Simulation summary

crystal & space group & system & functional & surface energy per unit area [J/m²] \\
\hline
PdNi & C2/m, No. 12 & (100)-oriented surface, 4.3 Å thick layer & EAM (force field) & 1.56 \\